Q: What does DFT-r2SCAN give for Y2C electride [R-3m]?
A: The E_form is -0.42 eV atom⁻¹.